Computed values

r²SCAN+U predicts that the (121) facet of orthorhombic FeO3Y has an adsorption energy of H on an anion of -1.28 eV.

r²SCAN predicts that the (-111) surface of Bi14WO24 in P1 has an adsorption energy of H on an anion of 0.44 eV.

r²SCAN+U gives the (010) facet of gamma-CoO6V2 an adsorption energy of H on an anion of -0.36 eV.

r²SCAN predicts that the (110) surface of BaSrTi2O6 in I4mm has an adsorption energy of H on an anion of 0.00 eV.

r²SCAN+U predicts that the (11-20) facet of CoFe4O8Zn in R3m (on: anion) has an adsorption energy of H on an anion of -1.12 eV.

r²SCAN+U predicts that the (10-1) facet of Li2O10Si3V3 in C2/c has an adsorption energy of H on an anion of 1.13 eV.

r²SCAN+U gives the (1-11) surface of TiV2O4 in P-1 (on: anion) an adsorption energy of H on an anion of 0.76 eV.

r²SCAN+U gives the (01-12) facet of Mn3O6W in R-3 (on: anion) an adsorption energy of H on an anion of -0.28 eV.

r²SCAN+U predicts that the (001) facet of NaO4V2 in C2/c (on: anion) has an adsorption energy of H on an anion of -0.54 eV.

r²SCAN predicts that the (111) facet of O4PbSr2 in Pbam has an adsorption energy of H on an anion of -1.17 eV.

r²SCAN+U gives the (010) surface of MnWO4 in P2/c an adsorption energy of H on an anion of 0.11 eV.

r²SCAN gives the (011) facet of InO4Ta in Cmcm (on: anion) an adsorption energy of H on an anion of -0.46 eV.